DFT results

r2SCAN+rVV10 gives triclinic C<sub>26</sub>H<sub>32</sub>N<sub>4</sub>O<sub>8</sub>Zn (P-1) a n(N 2p) per atom summed over filled states of 3.8, a N 2p-band center vs. VBM (occupied states) of -5.42 eV, a n(H 1s) per atom summed over filled states of 0.7, a H 1s-band center vs. VBM (occupied states) of -6.09 eV, a n(Zn 3d) per atom summed over filled states of 10 and a Zn 3d-band center vs. VBM (occupied states) of -4.68 eV.
r²SCAN gives cubic O4 Ti1 Zn2 (Fd-3m) a n(Zn 3d) per atom summed over filled states of 9.9, a Zn 3d-band center vs. VBM (occupied states) of -4.37 eV, a n(Ti 3d) per atom summed over filled states of 2.0, a Ti 3d-band center vs. VBM (occupied states) of -3.01 eV, a n(O 2p) per atom summed over filled states of 5.1 and an O 2p-band center vs. VBM (occupied states) of -2.76 eV.
r²SCAN predicts that orthorhombic Ga2 Ru3 Sc1 (Cmmm) has a n(Ga 4p) per atom summed over filled states of 2.1 and a centroid of the occupied Ga 4p PDOS (E<sub>F</sub> = 0) of -3.34 eV.
r2SCAN+rVV10 gives triclinic C<sub>8</sub>H<sub>12</sub>N<sub>2</sub>O<sub>5</sub> (P-1) a n(N 2p) per atom summed over filled states of 3.9 and a N 2p-band center vs. VBM (occupied states) of -4.69 eV.
r²SCAN predicts that monoclinic Ag2 F2 I1 Tl1 (P2<sub>1</sub>/m) has a n(I 5p) per atom summed over filled states of 5.4, an I 5p-band center vs. VBM (occupied states) of -2.61 eV, a n(F 2p) per atom summed over filled states of 5.7 and a F 2p-band center vs. VBM (occupied states) of -3.91 eV.
r²SCAN predicts that SrCa2Ag2 (I4/mmm) has a n(Ag 4d) per atom summed over filled states of 9.9 and a centroid of the occupied Ag 4d PDOS (E<sub>F</sub> = 0) of -4.99 eV.
r²SCAN gives tetragonal Bi1 Hf2 In1 Pd2 (I-42d) a n(In 5p) per atom summed over filled states of 2.6, an In 5p-band center vs. VBM (occupied states) of -2.23 eV, a n(Bi 6s) per atom summed over filled states of 1.6, a Bi 6s-band center vs. VBM (occupied states) of -11.83 eV, a n(Bi 6p) per atom summed over filled states of 3.6 and a Bi 6p-band center vs. VBM (occupied states) of -3.52 eV.
r²SCAN gives tetragonal Pt12 Rh3 Ru1 (P4/mmm) a n(Ru 4d) per atom summed over filled states of 7.1, a centroid of the occupied Ru 4d PDOS (E<sub>F</sub> = 0) of -3.10 eV, a n(Rh 4d) per atom summed over filled states of 8.2, a centroid of the occupied Rh 4d PDOS (E<sub>F</sub> = 0) of -2.63 eV, a n(Pt 5d) per atom summed over filled states of 8.9 and a centroid of the occupied Pt 5d PDOS (E<sub>F</sub> = 0) of -3.68 eV.
r²SCAN gives orthorhombic Ge3 Sr2 Zn1 (Fmmm) a n(Zn 3d) per atom summed over filled states of 9.9, a centroid of the occupied Zn 3d PDOS (E<sub>F</sub> = 0) of -8.12 eV, a n(Ge 4s) per atom summed over filled states of 1.5, a centroid of the occupied Ge 4s PDOS (E<sub>F</sub> = 0) of -9.18 eV, a n(Ge 4p) per atom summed over filled states of 3.5 and a centroid of the occupied Ge 4p PDOS (E<sub>F</sub> = 0) of -3.10 eV.
r2SCAN+rVV10 predicts that triclinic C<sub>13</sub>H<sub>11</sub>NO (P-1) has a n(C 2p) per atom summed over filled states of 2.8, a C 2p-band center vs. VBM (occupied states) of -4.64 eV, a n(H 1s) per atom summed over filled states of 0.7, a H 1s-band center vs. VBM (occupied states) of -5.82 eV, a n(O 2p) per atom summed over filled states of 4.7 and an O 2p-band center vs. VBM (occupied states) of -3.05 eV.
r²SCAN predicts that monoclinic F6 K1 Sn2 Tl1 (C2/c) has a n(K 3p) per atom summed over filled states of 6.0, a K 3p-band center vs. VBM (occupied states) of -11.44 eV, a n(Tl 6s) per atom summed over filled states of 1.8, a Tl 6s-band center vs. VBM (occupied states) of -3.05 eV, a n(Tl 6p) per atom summed over filled states of 0.6 and a Tl 6p-band center vs. VBM (occupied states) of -2.77 eV.
r2SCAN+rVV10 gives tetragonal F4 Sn1 Sr1 (P4/nmm) a n(Sn 5s) per atom summed over filled states of 1.6, a Sn 5s-band center vs. VBM (occupied states) of -3.23 eV, a n(Sn 5p) per atom summed over filled states of 1.0, a Sn 5p-band center vs. VBM (occupied states) of -3.28 eV, a n(F 2p) per atom summed over filled states of 5.7 and a F 2p-band center vs. VBM (occupied states) of -3.74 eV.